According to DFT (PBEsol), HfNbRuZn [I4/mmm, No. 139] has a lowest q = 0 optical phonon frequency ν$_{opt}$ (minus sign if imaginary) of 95.52 cm^-1.
At the optB88-vdW level, FeMn$_2$Zn [P4/mmm, No. 123] shows a magnetic moment per atom of 1.5 μB/atom.